Computed values

ZnZrNb$_{2}$O$_{8}$ (space group C2/c, no. 15) | r²SCAN | shear modulus: 58 GPa | tensile modulus: 153 GPa
PtAg5 (space group C2/m) | r²SCAN | shear modulus: 34 GPa | tensile modulus: 94 GPa
FeCoNi$_{3}$ (space group Cmcm, no. 63) | r²SCAN | shear modulus: 98 GPa | tensile modulus: 254 GPa
Fe$_{3}$Ni$_{8}$ (space group Cmmm, no. 65) | r²SCAN | shear modulus: 101 GPa | tensile modulus: 261 GPa
Ag$_{2}$PbP$_{2}$O$_{7}$ (silver lead diphosphate) (space group P$\bar{1}$, no. 2) | r²SCAN | shear modulus: 11 GPa | tensile modulus: 31 GPa
Ag$_{2}$In$_{2}$TeSe$_{3}$ (space group C2, no. 5) | r²SCAN | shear modulus: 14 GPa | tensile modulus: 37 GPa
Ag$_{2}$HgGeSe$_{2}$S$_{2}$ (space group C2, no. 5) | r²SCAN | shear modulus: 14 GPa | tensile modulus: 39 GPa
TlTaS3 (space group Pnma) | r²SCAN | shear modulus: 17 GPa | tensile modulus: 44 GPa
CaCu5-type YCu$_{5}$ | r²SCAN | shear modulus: 49 GPa | tensile modulus: 130 GPa
Mg$_{4}$Ag$_{2}$Ga$_{5}$ (space group P2/m, no. 10) | r²SCAN | shear modulus: 24 GPa | tensile modulus: 63 GPa
MgAl$_{2}$S$_{4}$ (magnesium thioaluminate) (space group P$\bar{3}$m1, no. 164) | r2SCAN+rVV10 | shear modulus: 25 GPa | tensile modulus: 62 GPa
TaIrSi (space group Pnma, no. 62) | r²SCAN | shear modulus: 140 GPa | tensile modulus: 359 GPa
CaPd4Au3 (space group Pmma) | r²SCAN | shear modulus: 36 GPa | tensile modulus: 97 GPa
GdIr$_{2}$B$_{2}$ (space group Fddd, no. 70) | r²SCAN | shear modulus: 53 GPa | tensile modulus: 145 GPa
PtSe (space group P42/mmc) | r²SCAN | shear modulus: 25 GPa | tensile modulus: 71 GPa
La$_{3}$CoZn (space group C2/m, no. 12) | r²SCAN | shear modulus: 15 GPa | tensile modulus: 40 GPa